DFT results

Crystal & Case & Method & Bond length H-As (at the defect, 64-site cell, one k-point) [Å] & Net spin moment [μB] \\
\hline
cubic aluminum arsenide & H$_\text{i}$ defect, Cs configuration, almost trigonal C3v, q = +1 & r2SCAN & 1.545 & 0 \\